{"formula": "TiAl2", "sg": "Cmmm", "case": "(100) surface, 9.8 Å film", "xc": "RPBE", "WF [eV]": 4.10}